First-principles data

* MoSSe (S-Mo-Se upward) atop MoSSe (Se-Mo-S upward) in the stacking halfway from AbA BcB to AbA CaC, with +4% biaxial strain applied, stacking notation starts at the bottom, capitals mark anions: HSE06-D3(BJ) on r2SCAN+rVV10 geometries (remark: not checked against measurements; sensitive to the layer spacing, which this method didn't relax) E − E(AbA BcB) 29.04 meV per unit cell